Simulation summary

compound, space group, theory, result
hexagonal ordered Nb2In0.5Al0.5C, "P-6m2, #187", SOGGA, density of states within about 0.2 eV of the Fermi level 0.419 states/eV per atom
trigonal PtAg2F6, "P-3m1, #164", GW (G0W0@PBE), theoretical smallest direct gap 4.096 eV